First-principles data

We ran B2GP-PLYP-D3(BJ)//ωB97X-D3(BJ) on the gas-phase ion-pair dissociation e⁻ + GeCl$_3$(NCO) → GeCl$_2$(NCO)⁺ + Cl⁻ + e⁻ (remark: not checked against measurements) and found that its thermochemical threshold at 0 K is 8.64 eV.
When a Zn atom (bonded to 3 O; to 4 O without the defect; 2.54 Å from the defect) at interstitial H (charge -1; as a hydroxyl; nearest metals Zn at 2.5 Å, Zn at 2.6 Å, Ga at 2.7 Å, Zn at 2.8 Å and Ga at 3.2 Å) in a-InGaZnO$_4$ cooled at a rate of 3 × 10¹² K/s is calculated with r2SCAN (remark: not checked against measurements; a learned potential made the glass; metals trap two of the electrons, and in HSE06 such forms are almost never as stable as charge +1; includes a lasting rearrangement of the glass; without the cell's charged background, about 0.2 eV higher per unit of positive charge; with the core hole its sign may differ), the Zn 1s binding energy shift without final-state effects, relative to the Zn average in the defect-free film is 0.90 eV and the Zn 1s BE shift (initial state only, same atom, defective minus pristine) is 0.76 eV.
We ran PBEsol on the SnS-type GeSe monolayer (at -2% biaxial strain, relaxed from a polar start) (remark: not checked against measurements) and found that its normal component of the 2D stress tensor along armchair (tension-positive convention) is -1.36 N/m and its 2D membrane stress in the zigzag (ZZ) direction (+ tensile, − compressive) is -1.88 N/m.
When the addition reaction MoOF$_4$ + H$_2$O → Mo(OH)$_2$F$_4$ in the gas phase is calculated with CCSD(T)//ωB97X-D3(BJ) (remark: not checked against measurements; its basis overbinds saddles with such heavy atoms, so the barrier is probably too low), the enthalpic barrier at 298 K from infinitely separated reactants along the singlet reaction path is 117.1 kJ/mol.
We ran PBEsol on r2SCAN+rVV10 geometries on perovskite-phase PbTiO$_3$ ((001) film at -2% biaxial strain, space group P4mm, pseudocubic axes a ≤ b) (remark: this method missed its lab check) and found that its optical dielectric constant ε$_{opt}$ (E ∥ a) is 7.41, its optical dielectric constant along the b axis is 7.41 and its ε$_∞$ along c is 6.86.
We ran LDA on r2SCAN+rVV10 geometries on ferroelectric orthorhombic (Pca2_1) Hf$_{0.5}$Zr$_{0.5}$O$_2$(001) sandwiched between short-circuited Si-terminated CoSi$_2$(001) electrodes (12 cation planes thick, ordered alloy, fluorite-type CoSi2 strained to fit the film, abrupt single-domain model, polarization counted from cubic fluorite) (remark: not checked against measurements; the electrode is strained by up to 5.1%) and found that its electric field across the film thickness (negative when opposing the polarisation) is 0.0 MV/cm.
When the recoil ejection of SiF3 from the surface of Si(100)-(2×1), with one H on each dimer atom, then modified (added HF: 3.4 per nm²) (kick along the outward normal to the group SiF3 as a whole, which has 1 Si-Si bond to the surface and whose Si lies 1.08 Å below the highest atom, 1.18 nm² cell at 0 K, one trajectory after a recoil of 4.776 eV) is calculated with r2SCAN molecular dynamics, the instantaneous restoring force experienced by the SiF$_3$ moiety at time 16.3 fs is 2.11 eV/Å, the instantaneous restoring force experienced by the SiF$_3$ moiety at time 34.3 fs is 2.26 eV/Å, the instantaneous restoring force experienced by the SiF$_3$ moiety at time 55.3 fs is 2.08 eV/Å, the instantaneous restoring force experienced by the SiF$_3$ moiety at time 85.3 fs is 1.87 eV/Å and the instantaneous restoring force experienced by the SiF$_3$ moiety at time 134.8 fs is 0.58 eV/Å.
We ran PW6B95-D3(BJ)//ωB97X-D3(BJ) on the reactant complex of the gas-phase ligand exchange NbBr5 + Al(C2H5)3 → Nb(C2H5)Br4 + Al(C2H5)2Br (singlet) (remark: not checked against measurements) and found that its 298 K enthalpy referenced to the isolated reactants is -51.4 kJ/mol.
We ran rev-vdW-DF2 on the reaction MoO2Br2(g) + 2 H2(g) + 2/3 NH3(g) → Mo(s) + 1/3 N2(g) + 2 HBr(g) + 2 H2O(g) (remark: this method missed its lab check, putting depositions too far uphill) and found that its electronic reaction energy ΔE$_r$ is 1.19 eV, its reaction free energy ΔG(T = 200 °C, p$_i$ = 1 bar for each gas) is 0.81 eV, its reaction free energy ΔG(T = 300 °C, p$_i$ = 1 bar for each gas) is 0.70 eV and its reaction free energy ΔG(T = 400 °C, p$_i$ = 1 bar for each gas) is 0.60 eV.
When an adlayer of Cp on Si-terminated PtSi(011) (axes b < a < c) (1.58 nm² cell) is calculated with RPBE//rev-vdW-DF2 (remark: not checked against measurements), the integral formation energy per adsorbate at 0.6 nm⁻², CH$_4$(g)/H$_2$(g) references is 6.20 eV, the integral formation energy per adsorbate at 1.3 nm⁻², CH$_4$(g)/H$_2$(g) references is 6.20 eV, the integral formation energy per adsorbate at 1.9 nm⁻², CH$_4$(g)/H$_2$(g) references is 6.24 eV, the integral formation energy per adsorbate at 2.5 nm⁻², CH$_4$(g)/H$_2$(g) references is 6.30 eV, the integral formation energy per adsorbate at 3.2 nm⁻², CH$_4$(g)/H$_2$(g) references is 6.38 eV and the integral formation energy per adsorbate at 3.8 nm⁻², CH$_4$(g)/H$_2$(g) references is 6.48 eV.
We ran HSE06 on a nearest-neighbor N$_{O}$–Cu$_{Zn}$ pair in zincite (ZnO) (charge +2, spin 1, about Cs symmetry, nucleus: N with 1 O at 1.36 Å, 1 Cu at 1.87 Å and 1 Zn at 2.13 Å, part of the defect and with the most spin) and found that its ¹⁴N isotropic hyperfine coupling constant is 32.9 MHz, its nitrogen-14 anisotropic hyperfine parameter (A∥ − a)/2 is 16.2 MHz, its C$_Q$(¹⁴N) is 4.04 MHz, its quadrupolar asymmetry parameter η$_Q$ is 0.87, its net spin within the atom's Voronoi cell is 0.997 electrons and its N$_s$↑ − N$_s$↓ in the atom's PAW sphere is 0.035 electrons.
When BCl3 adsorbed on Ru(0001), with a full layer of H in fcc hollows (coverage 0.99 per nm², intact) is calculated with vdW-DF2 (remark: not checked against measurements), the adsorption energy, defined as E(adsorbate/surface) − E(surface) − E(free adsorbate) is -0.35 eV.
When H interstitial in a TaN(001)/monoclinic HfO$_2$(001)/TaN(001) stack (1.8 Å from the electrode's outer plane at interface 1, 7.5×10¹³ per cm²) is calculated with HSE06 (remark: one site in one model; includes a wider rearrangement of the stack; only its sign was checked against measurements), the change in n-type Schottky barrier height, ΔSBH_n (positive with rising EWF) is 0.03 eV.
When an isolated pair of neutral Co and Re atoms (lowest electronic state found, head-on collision, by centre-of-mass energy) is calculated with scalar-relativistic LDA (remark: not checked against measurements; lacks spin-orbit coupling, which matters here), the internuclear separation at closest approach for E = 1 eV is 1.576 Å, the internuclear separation at closest approach for E = 3 eV is 1.524 Å, the internuclear separation at closest approach for E = 10 eV is 1.408 Å, the internuclear separation at closest approach for E = 30 eV is 1.252 Å and the internuclear separation at closest approach for E = 100 eV is 1.046 Å.
We ran rev-vdW-DF2 on PH* on Co/Si-terminated CoSi(100) (remark: some starts fell apart, so it may be short-lived) and found that its shortest interfacial P–Si bond, adsorbate P to surface Si is 2.21 Å, its shortest interfacial P–Co bond, adsorbate P to surface Co is 2.31 Å, its shortest interfacial H–Co bond, adsorbate H to surface Co is 1.57 Å and its P-H bond length of the adsorbed species is 1.72 Å.
When V$_{Al}$ in Pt$_2$Al$_3$ (P$\bar{3}$m1) is calculated with RPBE (remark: the same calculation in r2SCAN missed its lab check on diffusion in compounds), the defect formation energy (effective), E$_f$^eff, for the on-stoichiometry crystal at 300 °C is 1.46 eV.